First-principles data

| formula | system | functional | ⁶⁷Zn quadrupolar coupling constant CQ [MHz] | nuclear quadrupole coupling asymmetry η | spin-up minus spin-down electron count in the atom's Voronoi cell [electrons] | local s-channel spin population (PAW-sphere projection) [electrons] | p-orbital spin population in the atom's PAW sphere [electrons] | d-projected spin magnetization within the atom's PAW sphere [electrons] |
|---|---|---|---|---|---|---|---|---|
| wurtzite ZnO | Na substituting for Zn neighboring N substituting for O, charge -1, spin 1/2, about C3v symmetry, nucleus: Zn with 4 O at 1.97 to 2.00 Å, 2.89 Å from the atom with the most spin | DFT-HSE06 | 6.11 | 0.00 | 0.004 | -0.001 | -0.002 | 0.003 |